Computed values

Calculations on a gallium-on-bismuth substitution (GaBi) (site 2 of 2) in Bi3Se4 in R-3m (1 out of 12) with vdW-DF3-opt1 yield a DOS within ~0.4 eV of EF of 0.297 states/eV per atom.
With HISS, we obtain for the (11-20) surface of CaYSeS in R3m (4.0 Å film) a DOS within ~0.2 eV of EF of 0.600 states/eV per atom.
With B3LYP, we obtain for a neutral native oxygen interstitial (O_i) in ordered Ge0.5Si0.5O2 in P-42_1m (24-site supercell) a computed width of the largest electronic gap close to EF of 5.507 eV and a computed HOMO-LUMO gap of 5.507 eV.
Calculations on YRhAu2 in I4/mmm with r²SCAN+SOC yield a ΔEf of -0.71 eV per atom.